{"formula": "RuPt7", "sg": "Fm-3m", "xc": "r²SCAN", "bulk elastic modulus [GPa]": 260}
{"formula": "Ba4Cu", "sg": "C2/m", "xc": "optB86b-vdW", "ΔEf [eV per atom]": 0.0}
{"formula": "LaYO2(O2)", "sg": "Cm", "case": "(010) surface", "xc": "r²SCAN", "remark": "on (010), next to La and O", "kinetic barrier to dissociation of surface-bound H2 with the r2SCAN meta-GGA [eV]": 0.48, "kinetic barrier to dissociative adsorption of H2 gas with the r2SCAN meta-GGA [eV]": 0.361, "r2SCAN saddle-point energy for H2 dissociation [eV]": 0.36}
{"formula": "Zr7GeV16O56", "sg": "R-3", "xc": "PBE0", "computed Eg [eV]": 4.8}
{"formula": "Pd3Te4", "sg": "R-3m, rhombohedral", "xc": "vdW-DF-cx", "cell volume per atom [Å³ per atom]": 23}
{"formula": "La3AlC3", "sg": "P2_1/c, monoclinic", "xc": "r²SCAN", "ΔEf [eV per atom]": -0.2}
{"formula": "AgAu5Ga", "sg": "P4/mmm", "xc": "r²SCAN", "G-modulus [GPa]": 19, "Young's modulus (Y) [GPa]": 54}
{"formula": "SrCa2As2", "sg": "P-3m1, trigonal", "xc": "r²SCAN", "net magnetic moment μ [μ_B/atom]": 0.0}
{"formula": "(110)-oriented Ag2HgGeTeSe3 surface", "sg": "Cm, monoclinic", "xc": "r2SCAN+rVV10", "surface energy [J m⁻²]": 0.4}
{"formula": "wolframite indium orthotantalate", "xc": "an optimally tuned hybrid with spin-orbit coupling", "computed Eg [eV]": 5.9}
{"formula": "V9Fe3Ga4", "sg": "P-43m, cubic", "xc": "r²SCAN", "net magnetic moment μ [μ_B/atom]": 0.6}
{"formula": "PbTe3", "sg": "P4/mmm, tetragonal", "case": "H interstitial (H_i)", "xc": "r2SCAN+rVV10", "binding energy of a single interstitial H atom [eV]": -0.58, "effective volume of one added hydrogen atom [Å3]": 22.3, "total magnetic moment of the cell with one extra H atom relative to the pristine cell [μB]": 0.00}
{"formula": "(0001)-oriented Tm6WO12 surface", "sg": "R-3, rhombohedral", "xc": "r2SCAN+rVV10", "remark": "4f levels left out", "semilocal EA [eV]": 3.17, "semilocal IP [eV]": 6.54}
{"formula": "Gd3Hg5", "sg": "Cmcm, orthorhombic", "xc": "r²SCAN", "ΔEf [eV per atom]": -0.5}
{"formula": "(110)-oriented LiLa(CN2)2 surface", "sg": "P2_1/m, monoclinic", "xc": "r²SCAN", "surface energy [J m⁻²]": 0.6}
{"formula": "ScHO", "sg": "R-3m, rhombohedral", "xc": "r²SCAN", "electronic part of the relative permittivity at the r²SCAN level": 5.38}